Computed values

GGA-PBEsol gives Ru₂LaSiAs (I4mm) (at 6 GPa) (remark: without LO-TO splitting) a highest-frequency Γ mode without LO–TO splitting of 395 cm^-1.